Simulation summary

| Compound | Space group | System | Method | Remark | Result |
|---|---|---|---|---|---|
| C atom occupying an interstitial site at the asymmetric Σ23 (5 -14 3)/(-5 -13 6) interface between bcc Mo grains misoriented by 40.5° | - | MLIP stability rank 34/82 (rank 1 most stable), solute coverage 0.66 atoms/nm² | r2SCAN | not checked against measurements | solute segregation energy with respect to the most stable solute site in bulk Mo (negative for attraction) -1.49 eV |
| C | Fd-3m | O–vacancy defect pair (O_{C}–V_{C}), charge 0, spin 1, about C3v symmetry, nucleus: C with 3 C at 1.49 to 1.50 Å, with the most spin, mean of 3 alike | DD-PBE0 on HSE06 geometries | - | A_iso(¹³C) 129 MHz; ¹³C anisotropic hyperfine parameter b (A∥ = a + 2b) 27.4 MHz; local spin population from Voronoi analysis 0.515 electrons |
| monoclinic ZrO2(-111) hydroxylated to 4.5 bridged OH groups/nm² | - | surface O atom (bonded to Zr, and to Zr of the adsorbate; accepting an H bond from O; 0.3 Å above the adsorbate-free surface's top heavy atom) beside the adsorbed product of the step O-H* + Zr(NEtMe)4 → O-Zr(NEtMe)3* + HNEtMe, surface coverage 0.75 nm⁻² | r²SCAN+rVV10 | the product may have lower forms | length of the O–Zr bond 2.06 Å; surface–adsorbate O–Zr bond length 1.91 Å; accepted H-bond length (H···acceptor, O donor) 2.04 Å |
| gaseous SiH3(NiPr2) | - | name: (diisopropylamino)silane (DIPAS) | B2GP-PLYP-D3(BJ)//ωB97X-D3(BJ) | not checked against measurements | VIE 8.03 eV; adiabatic ionization energy (AIE) 7.63 eV |
| gas-phase reaction CoCp(cod) → CoCp + cod | - | cod: 1,5-cyclooctadiene | a collision-limit estimate on r²SCAN-D4//PBE0-D3(BJ) | not checked against measurements | upper-bound log10 k(p→∞) at 200 °C, with k in s⁻¹ -15.6; upper-bound log10 k(p→∞) at 300 °C, with k in s⁻¹ -9.3; upper-bound log10 k(p→∞) at 400 °C, with k in s⁻¹ -4.9 |
| InAs | - | substitutional Pt on the In site (Pt_{In}), at the chemical-potential limit giving the lowest formation energy, Δμ(Pt) = -1.06 eV, Δμ(In) = -0.35 eV (elemental references) | r²SCAN+rVV10 with HSE06 band edges | not checked against measurements | charge-state +1 formation energy (E_F at the VB maximum) 2.37 eV; charge-state 0 formation energy (E_F at the VB maximum) 2.67 eV; charge-state -1 formation energy (E_F at the VB maximum) 3.33 eV; charge-state -2 formation energy (E_F at the VB maximum) 4.43 eV; defect formation energy at mid-gap 2.58 eV |
| aqueous half-reaction [VOCl(OH)(H2O)2] + H2O + H⁺ + e⁻ ⇌ [VCl(OH)2(H2O)3] | - | - | ωB97M-V/SMD//B3LYP-D4 with 12 explicit outer waters | the method's mean absolute error on like measurements is 0.19 V | standard potential E° vs. SHE 0.58 V |
| BH* + * → B* + H* on Ni(111), with * a surface site | - | - | rev-vdW-DF2 | not checked against measurements | energy change of the surface reaction, each species adsorbed on its own 0.35 eV |
| CHCNCH* → CHNC* + CH* on Ru(10-11) | - | - | rev-vdW-DF2 | not checked against measurements | energy change of the surface reaction, each species adsorbed on its own -0.91 eV |
| IrAl | Pm-3m | free-standing (110) slab, 1.91 nm thick,, 9 ML thick | PBEsol on rescaled r²SCAN geometries | - | electronic density of states at the Fermi energy, N(E_F) 0.231 states/(eV atom) |
| La2RhIn8 | P4/mmm | r2SCAN structure | LAK + Boltzmann transport with a constant relaxation time | the same calculation in r2SCAN missed its lab check on Hall coefficients for a constant mean free path; so anisotropic that a polycrystal's value can lie far from the mean | weak-field ordinary Hall coefficient at 295 K with the magnetic field along the a axis -2.55 ×10⁻¹⁰ m³/C; low-field ordinary Hall coefficient R_H at 295 K for B ∥ c -4.69 ×10⁻¹⁰ m³/C; direction-averaged ordinary low-field Hall coefficient R_H at 295 K (negative for electrons) -3.26 ×10⁻¹⁰ m³/C |
| H interstitial in amorphous Ga-Zn-O (Ga:Zn = 5:1) | - | E_F − E_CBM = 0, Δμ = 0 with respect to ½H2 | HISS | a learned potential made the glass; not checked against measurements | formation energy standard deviation among defect sites, charge +1 0.23 eV; standard deviation of the formation energy over sites in charge state -1 (only hydride configurations counted for charge -1) 0.35 eV |
| diamond cubic Si | Fd-3m | Zn on Si's site next to interstitial Fe, charge 0, spin 2, about Cs symmetry, nucleus: Fe with 1 Zn at 2.41 Å and 9 Si at 2.48 to 2.91 Å, part of the defect and with the most spin | r²SCAN on HSE06 geometries | - | local spin population from Voronoi analysis 2.855 electrons |
| O-vacancy defect near the interface of an amorphous ZrO2 film on amorphous SiO2 | - | 2.7 Å into the amorphous ZrO2 from interface 1, total charge +1, reaction: H in the O vacancy → the vacancy + H on a nearby anion | r2SCAN | one path at one site in one model; the products have a lower arrangement; only H's modes are counted; not checked against measurements | zero-point vibrational energy (ZPVE) correction to the forward barrier height, with H 0.052 eV; ZPE correction to E_a,fwd with D in place of H 0.037 eV; ΔZPE of the reverse barrier with hydrogen -0.055 eV; zero-point energy correction to the reverse barrier for deuterium -0.039 eV; ZPE correction to ΔE_rxn with ordinary hydrogen (protium) 0.107 eV; ZPE correction to the reaction energy (D) 0.076 eV |
| (Gd, Ta) co-doped monoclinic Hf0.5Zr0.5O2 (P21/c) with 3.12% Gd and 3.12% Ta on the cation sites | - | cell and ions relaxed to zero stress, single Hf15Zr15GdTaO64 SQS cell | r2SCAN | not checked against measurements | mean optical dielectric constant 4.72 |
| gaseous BO(OH) | - | name: hydroxooxoboron | PBE0-D3(BJ)//ωB97X-D3(BJ) | not checked against measurements | VIE 12.22 eV; adiabatic ionization energy (AIE) 11.79 eV |
| single gas-phase pair of neutral Y and La atoms | - | lowest-energy state found, with respect to the isolated atoms | scalar-relativistic Hartree-Fock | not checked against measurements | interatomic potential at 0.35 Å 8432.3 eV; interatomic potential at 0.4 Å 5786.6 eV; interatomic potential at 0.45 Å 4155.4 eV; interatomic potential at 0.5 Å 3084.3 eV; interatomic potential at 0.6 Å 1776.5 eV; interatomic potential at 0.7 Å 1040.2 eV |
| bare monoclinic HfO2(-111) | - | C atom (in C6H18HfN3; bonded to 3 H and N; one of 6 alike) of the adsorbed product of the step Hf(NMe2)4 → Hf(NMe2)3* + NMe2*, coverage 0.76 per nm² | PBEsol ΔSCF on r²SCAN+rVV10 geometries | not checked against measurements; the product may have lower forms | C 1s core-level shift with respect to C bound to 3 H and N in gas-phase Hf(NMe2)4 0.01 eV |
| amorphous InGaZnO4 (cooled at 3 K/ps) | - | O atom (bonded to 2 In and 2 Zn at 1.90 to 2.21 Å), defect-free, quenched sample 7 | LAK on r²SCAN geometries | such values missed their lab check; a learned potential made the glass | ¹⁷O quadrupole coupling C_Q (eQV_zz/h) -2.67 MHz |
| gas-phase reaction Si(iPr)F3 → SiHF3 + propene | - | - | ωB97M-V//PBE0-D3(BJ) | not checked against measurements | ΔH^‡(298 K), single step 346.8 kJ/mol; ΔG‡ (298 K, 1 bar), one step 348 kJ/mol; ΔG‡ (500 K, 1 bar), one step 349 kJ/mol; ΔG‡ (700 K, 1 bar), one step 350 kJ/mol |
| cyclo[CH2CH2CH2CH2CH2] adsorbed on Al-terminated θ-CuAl2(001) | - | - | r²SCAN+rVV10//rev-vdW-DF2 | the same calculation in rev-vdW-DF2 missed its lab check | surface binding energy of the adsorbate, E_b (negative if bound) -0.38 eV; formation energy relative to CH4(g) and H2(g) 3.55 eV |
| amorphous SiO2 with 4.1 OH per 100 Å² of surface | - | reaction O-H* + Hf(MeCp)2Me(OMe) → O-Hf(MeCp)2(OMe)* + CH4 (Hf(MeCp)2Me(OMe) = methoxo(methyl)bis(methylcyclopentadienyl)hafnium) at a full inhibitor layer of butylphosphonic acid (bound by BuPO3H2 + OH* → PC4H10O3* + H2O; 3.4 per nm²), less one molecule per cell,, surface cell area 1.45 nm² | ωB97M-V//r²SCAN+rVV10 | not checked against measurements; a spectator ligand has slipped on or left its metal; one patch of a glass that a learned potential made; the slab has a lower form | transition-state energy referenced to the reactants at infinite separation 0.58 eV; ΔE‡ (from the adsorbed state) 1.59 eV; transition-state energy difference between the inhibited and uninhibited surfaces (inhibited − uninhibited, each at its best site) 1.19 eV; adsorbed-product state energy with respect to the isolated reactants -1.13 eV; ΔE_r for non-interacting reactants going to non-interacting products -1.19 eV |
| amorphous Si3N4 surface with 4.3 NH2 nm⁻² and 4.3 NH nm⁻² | - | reaction [CH3O3S]* + Mo(CO)6 → [CH3O3S]Mo(CO)5* + CO at a full inhibitor layer of methanesulfonic acid (bound by MeSO3H + NH2* → CH3SO3* + NH3; 3.4 per nm²), less one molecule per cell,, 10 Pa gas pressure, 1.16 nm² cell | transition-state theory on optB88-vdW//r²SCAN+rVV10 | not checked against measurements; its edge-sharing tetrahedra may be unusually reactive; one patch of a glass that a learned potential made; the slab has a lower form; with estimated vibrations | Arrhenius activation energy of the surface reaction starting from the adsorbed state at 250 °C 1.62 eV; base-10 logarithm of the unimolecular rate constant from the adsorbed state in s⁻¹ at 250 °C -2.8; lg(k_rev/s⁻¹), T = 250 °C 10.7; log10 of the reaction probability at 250 °C -12.0 |
| surface-bound CH3CH(CH3)OH on silicon-terminated C54-TiSi2(111) | - | - | r²SCAN+rVV10//rev-vdW-DF2 | the same calculation in rev-vdW-DF2 missed its lab check | surface binding energy of the adsorbate, E_b (negative if bound) -0.58 eV; E_form (ref. CH4(g), H2O(g), H2(g)) 1.80 eV |